Simulation summary

Formula, Space group, Functional, Result
RuSn2, I4/mcm, r2SCAN, average QTAIM charge of Ru -0.70 e; average QTAIM charge of Sn 0.35 e
LaMg7Ni5, Imm2, r2SCAN, average QTAIM charge of La 1.06 e; average QTAIM charge of Mg 1.32 e; average QTAIM charge of Ni -2.06 e
La6Pt5, C2/m, r2SCAN, average QTAIM charge of La 1.42 e; average QTAIM charge of Pt -1.70 e
monoclinic FrK₅I₆, C2/m, r²SCAN+rVV10, average QTAIM charge of Fr 0.80 e; average QTAIM charge of K 0.83 e; average QTAIM charge of I -0.83 e
Li2CaHfCl8, P-1, r²SCAN+rVV10, average QTAIM charge of Li 0.90 e; average QTAIM charge of Ca 1.61 e; average QTAIM charge of Hf 2.51 e; average QTAIM charge of Cl -0.74 e
tetragonal AgMnF₆, I4/mmm, r²SCAN+U, average QTAIM charge of Ag 1.48 e; average QTAIM charge of Mn 2.28 e; average QTAIM charge of F -0.63 e
monoclinic Tl₂Ag₂NpSe₄, C2/m, r²SCAN+rVV10, average QTAIM charge of Tl 0.57 e; average QTAIM charge of Ag 0.22 e; average QTAIM charge of Np 1.86 e; average QTAIM charge of Se -0.87 e
PbBi6S10, R-3m, r²SCAN+rVV10, average QTAIM charge of Pb 1.05 e; average QTAIM charge of Bi 1.32 e; average QTAIM charge of S -0.90 e
KInF4, Pnma, r2SCAN, average QTAIM charge of K 0.91 e; average QTAIM charge of In 2.20 e; average QTAIM charge of F -0.78 e
monoclinic Pb₂Cu₂Cl₇, C2/m, r²SCAN+U+rVV10, average QTAIM charge of Pb 1.36 e; average QTAIM charge of Cu 0.85 e; average QTAIM charge of Cl -0.63 e
monoclinic MgTi₃Zn₆, P2₁/m, r2SCAN, average QTAIM charge of Mg 1.55 e; average QTAIM charge of Ti 1.04 e; average QTAIM charge of Zn -0.78 e
monoclinic V(SH)S, P2₁/m, r²SCAN+rVV10, average QTAIM charge of V 1.50 e; average QTAIM charge of H 0.10 e; average QTAIM charge of S -0.80 e
tetragonal Rb₃Ca₂H₇, I4/mmm, r2SCAN, average QTAIM charge of Rb 0.79 e; average QTAIM charge of Ca 1.50 e; average QTAIM charge of H -0.77 e
Ta3Ir4Al, P4/mmm, r2SCAN, average QTAIM charge of Ta 1.34 e; average QTAIM charge of Ir -1.57 e; average QTAIM charge of Al 2.25 e
orthorhombic La₂Ir₅Zn₅, Pmmm, r2SCAN, average QTAIM charge of La 1.65 e; average QTAIM charge of Ir -0.90 e; average QTAIM charge of Zn 0.24 e
orthorhombic Ba₆Bi₆O₁₇, Immm, r2SCAN, average QTAIM charge of Ba 1.60 e; average QTAIM charge of Bi 2.08 e; average QTAIM charge of O -1.30 e
tetragonal HfZrAu, I4mm, r2SCAN, average QTAIM charge of Au -1.54 e
hexagonal Zr₉Mo₄Ru, P6₃/mmc, r2SCAN, average QTAIM charge of Zr 0.84 e; average QTAIM charge of Mo -1.27 e; average QTAIM charge of Ru -2.44 e
cubic Rb₂NaAgF₆, Fm-3m, r2SCAN, average QTAIM charge of Rb 0.91 e; average QTAIM charge of Na 0.90 e; average QTAIM charge of Ag 1.56 e; average QTAIM charge of F -0.72 e
Ag5Al7, Amm2, r2SCAN, average QTAIM charge of Ag -0.83 e; average QTAIM charge of Al 0.59 e
hexagonal Ca₅As₃H, P6₃/mcm, r2SCAN, average QTAIM charge of Ca 1.39 e; average QTAIM charge of As -2.05 e; average QTAIM charge of H -0.81 e
Hg2MnTe3, P3m1, r²SCAN+rVV10, average QTAIM charge of Hg 0.17 e; average QTAIM charge of Mn 0.97 e; average QTAIM charge of Te -0.44 e
orthorhombic Pd₆Au₅As, Immm, r2SCAN, average QTAIM charge of Pd 0.05 e; average QTAIM charge of Au -0.12 e; average QTAIM charge of As 0.30 e
C36H26S4, P-1, r²SCAN+rVV10, average QTAIM charge of C -0.06 e; average QTAIM charge of H 0.05 e; average QTAIM charge of S 0.19 e
trigonal SrMgAl₂Ge₂, P-3m1, r2SCAN, average QTAIM charge of Sr 1.37 e; average QTAIM charge of Mg 1.48 e; average QTAIM charge of Al 0.71 e; average QTAIM charge of Ge -2.14 e
monoclinic CaAu₂F₁₂, C2, r²SCAN+rVV10, average QTAIM charge of Ca 1.72 e; average QTAIM charge of Au 2.21 e; average QTAIM charge of F -0.51 e
tetragonal Pd₅AuGe, P4/mmm, r2SCAN, average QTAIM charge of Pd -0.09 e; average QTAIM charge of Au -0.18 e; average QTAIM charge of Ge 0.63 e
trigonal In₂ZrF₆, P-3m1, r²SCAN+rVV10, average QTAIM charge of In 0.87 e; average QTAIM charge of Zr 2.89 e; average QTAIM charge of F -0.77 e
orthorhombic Hf₂Ni₅Ir, Pbam, r2SCAN, average QTAIM charge of Hf 1.66 e; average QTAIM charge of Ni -0.43 e; average QTAIM charge of Ir -1.18 e
T2-MgAl₂C₂, -, r2SCAN, average QTAIM charge of Mg 1.69 e; average QTAIM charge of Al 2.35 e; average QTAIM charge of C -3.20 e
orthorhombic Mn₃Fe, Cmcm, r2SCAN, average QTAIM charge of Mn 0.11 e; average QTAIM charge of Fe -0.34 e
alpha-PbGe₄O₉, -, r2SCAN, average QTAIM charge of Pb 1.58 e; average QTAIM charge of Ge 2.51 e; average QTAIM charge of O -1.29 e